crystal, symmetry, system, theory, energy of the lowest optically active exciton (with Eg from HSE06) [eV]
ThOF₂, P2₁/m, gap: HSE06, "the Bethe-Salpeter equation (on r2SCAN's bands, from HSE06's gap)", 5.51
ZrLi₂N₂, P3̄m1, gap: HSE06, "the Bethe-Salpeter equation (on r2SCAN's bands, from HSE06's gap)", 3.33
HgCs₂OBr₂, C2/m, gap: HSE06, "the Bethe-Salpeter equation (on r2SCAN's bands, from HSE06's gap)", 3.44
Bi₂Cs₃Cl₉, R3̄m, gap: HSE06, "the Bethe-Salpeter equation (on r2SCAN's bands, from HSE06's gap)", 3.29
Bi₂Cs₃Br₉, P3̄m1, gap: HSE06, "the Bethe-Salpeter equation (on r2SCAN's bands, from HSE06's gap)", 2.81
Ba2IrH5, Cc, gap: HSE06, "the Bethe-Salpeter equation (on r2SCAN's bands, from HSE06's gap)", 0.90
TaLi₂SbO₆, R3, gap: HSE06, "the Bethe-Salpeter equation (on r2SCAN's bands, from HSE06's gap)", 4.83
BaLi₂F₄, P2, gap: HSE06, "the Bethe-Salpeter equation (on r2SCAN's bands, from HSE06's gap)", 8.40
SnTl₂F₆, P3̄m1, gap: HSE06, "the Bethe-Salpeter equation (on r2SCAN's bands, from HSE06's gap)", 4.70
RbAuCl2, I4/mcm, gap: HSE06, "the Bethe-Salpeter equation (on r2SCAN's bands, from HSE06's gap)", 4.02
BeLi₂F₄, Fd3̄m, gap: HSE06, "the Bethe-Salpeter equation (on r2SCAN's bands, from HSE06's gap)", 9.50